TASK predicts that a Si vacancy near the interface of SiO2 on Si(001) under 1.5% biaxial tension (7.6 Å into the Si from interface 1, at a site bonded to 4 Si) (remark: one site in one model; the same calculation in HSE06 missed its lab check) has an effective correlation energy U_eff at charge state +1 of 0.50 eV and an effective correlation energy U_eff at charge state 0 of 0.45 eV.